First-principles data

1. tellurohauchecornite (Ni9BiTeS8): r2SCAN net spin moment 0.00 μ_B/atom
2. monoclinic HfO2 (P21/c), Ba on Hf's site next to Mg on Hf's site: HSE06 (remark: the host may rearrange around Ba_Hf–Mg_Hf(0); the host may rearrange around Ba_Hf(+1); a lower state of Ba_Hf(+1) may be missing; the host may rearrange around Mg_Hf(+2)) binding energy Eb (Fermi level at the host's own trapped hole's level, > 0 is attractive) 0.50 eV